{"compound": "Sn₂Ge", "space_group": "P1̄, triclinic", "method": "r2SCAN", "E_f [eV atom⁻¹]": 0.0}
{"compound": "CuFeO2", "space_group": "I213", "system": "transition: Curie", "method": "HSE06 fit to orders", "Curie–Weiss temperature ΘCW from a spin-model fit to HSE06 energies of magnetic orders [K]": -947}
{"compound": "Cu₄OSe", "space_group": "Cmc2₁, orthorhombic", "method": "r2SCAN+rVV10", "V/N [Å^3/atom]": 15}
{"compound": "(111)-oriented Mn₄OsIr₂Ga surface", "space_group": "Pmm2, orthorhombic", "method": "r2SCAN", "surface energy σ [J m-2]": 2.3}
{"compound": "Na3Mg3Hf7TaN14", "space_group": "R3", "method": "r2SCAN", "magnetic moment per atom [Bohr magnetons per atom]": 0.0}
{"compound": "(101̄0)-oriented CoCuGa₃ surface", "space_group": "P3m1, trigonal", "system": "non-spin-polarized", "method": "r2SCAN", "surface energy σ [J m-2]": 1.3}
{"compound": "YVNi", "space_group": "P4̄m2, tetragonal", "method": "r2SCAN", "E_f [eV atom⁻¹]": 0.0}
{"compound": "Co2IBr3", "space_group": "P2221", "method": "a study of an altermagnet's splitting in HSE06 (with r2SCAN+U's k-mesh correction)", "remark": "from a coarse k-mesh", "average altermagnetic spin splitting (HSE06) [eV]": 0.036}
{"compound": "(010)-oriented RbCdInBi₂ surface", "space_group": "Cmme, orthorhombic", "method": "r2SCAN", "surface energy σ [J m-2]": 0.2}
{"compound": "Fe₂GaB₂", "space_group": "I4₁/amd, tetragonal", "method": "r2SCAN", "crystal density [g/cm3]": 7.38, "cohesion energy [eV atom⁻¹]": 5.05, "density of states at the Fermi level [per eV per atom]": 0.209}
{"compound": "Ta₃V₅Ru₁₆ZnSi₇", "space_group": "I4̄m2, tetragonal", "method": "r2SCAN", "bulk modulus B0 [GPa]": 269}
{"compound": "TiCr₂GaC₂", "space_group": "P6₃/mmc, hexagonal", "system": "non-spin-polarized", "method": "r2SCAN", "E_f [eV atom⁻¹]": -0.3}
{"compound": "MnIr₇", "space_group": "Fm3̄m, cubic", "method": "r2SCAN", "magnetic moment per atom [Bohr magnetons per atom]": 0.0}
{"compound": "Bi₂FeMoO₇", "space_group": "P4₁, tetragonal", "method": "HSE06", "calculated Eg (direct) [eV]": 0.98}
{"compound": "Rh₂SiSe₅", "space_group": "Pnnm, orthorhombic", "method": "r2SCAN+rVV10", "crystal density [g/cm3]": 6.37, "energy above the convex hull of competing phases [meV atom⁻¹]": 205, "cohesion energy [eV atom⁻¹]": 4.08, "density of states at the Fermi level [per eV per atom]": 0.58}
{"compound": "Fe4Be3Si", "space_group": "I4/mcm", "system": "(211) surface", "method": "PBEsol", "surface energy σ [J m-2]": 2.7}
{"compound": "MnNi₃Al₄", "space_group": "R3̄m, rhombohedral", "method": "r2SCAN", "bulk modulus B0 [GPa]": 129}
{"compound": "LiAlCl₄", "space_group": "P2₁/c, monoclinic", "method": "r2SCAN0", "E_f [eV atom⁻¹]": -1.9}
{"compound": "LiYF4", "space_group": "I41/a", "experiment": "bulk modulus = 81 GPa", "method": "r2SCAN", "bulk modulus B0 [GPa]": 87}
{"compound": "Mn₂Sn₃Si₄", "space_group": "I4/mmm, tetragonal", "method": "r2SCAN", "maximum on-site magnetic moment [μ_B]": 0.99, "magnetization [T]": 0.00, "modulus of the electron spin polarization P(EF) [%]": 0.00, "ferromagnetic stabilization energy relative to the lowest competing magnetic order [meV per magnetic atom]": -105}
{"compound": "RbMgScS₃", "space_group": "Cmcm, orthorhombic", "method": "r2SCAN+rVV10", "crystal density [g/cm3]": 2.85, "energy above the convex hull of competing phases [meV atom⁻¹]": 67, "cohesion energy [eV atom⁻¹]": 4.52}
{"compound": "FeTa₂O₇", "space_group": "Cm, monoclinic", "method": "r2SCAN", "crystal density [g/cm3]": 6.85, "energy above the convex hull of competing phases [meV atom⁻¹]": 81, "cohesion energy [eV atom⁻¹]": 6.55, "density of states at the Fermi level [per eV per atom]": 0.04}
{"compound": "LaMoN₃", "space_group": "C2/c, monoclinic", "method": "PBEsol", "magnetic moment per atom [Bohr magnetons per atom]": 0.0}
{"compound": "FrAu", "space_group": "Pm-3m", "method": "HSE06", "calculated band gap [eV]": 1.1}
{"compound": "CuZnFe₄O₈", "space_group": "F4̄3m, cubic", "method": "r2SCAN+U", "bulk modulus B0 [GPa]": 181}
{"compound": "(101̄1)-oriented CsK₃CdAsP surface", "space_group": "R3m, rhombohedral", "method": "r2SCAN", "surface energy σ [J m-2]": 0.2}
{"compound": "Ba₂CuTiN₃", "space_group": "P4/nmm, tetragonal", "method": "r2SCAN", "crystal density [g/cm3]": 5.77, "cohesion energy [eV atom⁻¹]": 4.89, "density of states at the Fermi level [per eV per atom]": 0.028}
{"compound": "BiCrGeO5", "space_group": "Pbam", "method": "r2SCAN", "V/N [Å^3/atom]": 12}
{"compound": "Fe₄AlGeSi₄", "space_group": "P4/mmm, tetragonal", "method": "r2SCAN", "crystal density [g/cm3]": 6.07, "energy above the convex hull of competing phases [meV atom⁻¹]": 85, "cohesion energy [eV atom⁻¹]": 4.66, "density of states at the Fermi level [per eV per atom]": 0.22}
{"compound": "Au₂HfS₃", "space_group": "P3̄m1, trigonal", "method": "r2SCAN+rVV10", "V/N [Å^3/atom]": 23}
{"compound": "Fe2Ru3Ge", "space_group": "R-3m", "method": "r2SCAN", "maximum on-site magnetic moment [μ_B]": 2.90, "magnetization [T]": 0.66, "modulus of the electron spin polarization P(EF) [%]": 49, "ferromagnetic stabilization energy relative to the lowest competing magnetic order [meV per magnetic atom]": -43}
{"compound": "LaCo₄Ru", "space_group": "P6̄m2, hexagonal", "method": "r2SCAN", "magnetic moment per atom [Bohr magnetons per atom]": 1.4}